When Pd5AlP (101) (P4/mmm) is calculated with r²SCAN, the specific surface energy is 1.54 J m⁻². When Ta5P6 (11-21) (P6_3/mcm) is calculated with r²SCAN, the specific surface energy is 1.23 J m⁻². When the (130) surface of YCu4Al (Cmmm) is calculated with r²SCAN, the specific surface energy is 1.65 J m⁻². We ran r²SCAN on La2SnTe (001) (I4_1/amd) and found that its specific surface energy is 0.54 J m⁻². When V2TcRu (111) (Fm-3m) is calculated with r²SCAN, the specific surface energy is 3.08 J m⁻². We ran r²SCAN on Y2Co2Al (013) (Immm) and found that its specific surface energy is 1.36 J m⁻². When Y3Pt5 (10-10) (P-62m) is calculated with r²SCAN, the specific surface energy is 1.56 J m⁻². We ran r²SCAN on LiThCu4 (311) (F-43m) and found that its specific surface energy is 1.38 J m⁻². We ran r²SCAN on Zr4Cd2O (100) (C2/m) and found that its specific surface energy is 1.35 J m⁻². When the (100) surface of Zr2Zn2In (P4/mbm) is calculated with r²SCAN, the specific surface energy is 1.79 J m⁻². When Y2In (100) (P6_3/mmc) is calculated with r²SCAN, the specific surface energy is 0.95 J m⁻². When the (010) surface of CoAsS (Pca21) (no spin) is calculated with r²SCAN, the specific surface energy is 0.96 J m⁻².